Computed values

Crystal & Symmetry & Functional & Remark & Pugh's ductility index (B/G) & Speed of longitudinal sound waves [km/s] & Shear sound velocity [km/s] & Average sound speed v$_{avg}$ [km/s] & Θ$_{D}$ [K] & κ$_{ph}$,min [W/mK] & lab value \\
\hline
Na2Cu5Si4O14 & P-1 & r²SCAN & - & 1.57 & 5.43 & 3.19 & 3.53 & 460 & 1.3 & - \\
Sc3Hf4TiN8 & R-3m & r²SCAN & metallic, and in good metals electrons carry most of the heat & 1.33 & 7.32 & 4.48 & 4.95 & 657 & 1.8 & - \\
BaCu$_{2}$Se$_{2}$ & #139 & r²SCAN & - & 2.76 & 3.74 & 1.85 & 2.08 & 222 & 0.54 & - \\
olivine-type Mg$_{2}$S$_{4}$Si & #62 & r²SCAN & - & 1.79 & 6.56 & 3.71 & 4.13 & 453 & 1.1 & - \\
Ge$_{4}$HfZr & #38 & r²SCAN & metallic, and in good metals electrons carry most of the heat & 1.54 & 5.09 & 3.00 & 3.33 & 378 & 0.90 & - \\
Hf2NiAu3 & P4mm & r²SCAN & metallic, and in good metals electrons carry most of the heat & 2.75 & 4.01 & 1.98 & 2.23 & 256 & 0.66 & - \\
C$_{2}$CeO$_{6}$ & #122 & r²SCAN & - & 2.92 & 6.12 & 2.97 & 3.34 & 439 & 1.3 & - \\
γ-BrCu & #216 & r²SCAN & - & 4.27 & 3.51 & 1.48 & 1.68 & 177 & 0.45 & longitudinal speed of sound 3.33 km/s (single crystal, low temperature, resonant Brillouin scattering), Debye temperature 207 K (300 K) \\
Ir$_{3}$MnV$_{2}$ & #65 & r²SCAN & metallic, and in good metals electrons carry most of the heat & 1.86 & 5.41 & 3.03 & 3.37 & 419 & 1.1 & - \\
Mg$_{2}$Ni$_{9}$Sr & #166 & r²SCAN & metallic, and in good metals electrons carry most of the heat & 2.07 & 5.59 & 3.03 & 3.38 & 424 & 1.1 & - \\
C$_{16}$H$_{6}$CuN$_{8}$ & #2 & r2SCAN+rVV10 & - & 2.03 & 3.61 & 1.97 & 2.19 & 284 & 0.80 & - \\
C6H5N2NaO6 & C2 & r2SCAN+rVV10 & - & 2.32 & 4.51 & 2.36 & 2.64 & 369 & 1.1 & - \\
Sc2OSe2 & Ibam & r²SCAN & - & 2.30 & 5.65 & 2.97 & 3.32 & 376 & 0.93 & - \\
AlCrO$_{4}$ & #65 & r2SCAN+U & - & 1.62 & 9.61 & 5.60 & 6.21 & 886 & 2.7 & - \\
Al$_{3}$AuLa$_{2}$ & #194 & r²SCAN & metallic, and in good metals electrons carry most of the heat & 1.76 & 4.49 & 2.55 & 2.84 & 302 & 0.68 & - \\
AgAu$_{2}$La$_{4}$Pd & #166 & r²SCAN & metallic, and in good metals electrons carry most of the heat & 4.52 & 3.10 & 1.28 & 1.45 & 145 & 0.35 & - \\